First-principles data

At the G0W0 from r2SCAN level, Al₅As₃S₃ [Pmm2] (remark: or more) shows a one-shot GW effective mass of holes in the heaviest direction of 50 mₑ.
According to G0W0 from r2SCAN, O₅RbTaTi [Pnma] (remark: or more) has a one-shot GW effective mass of holes in the heaviest direction of 50 mₑ.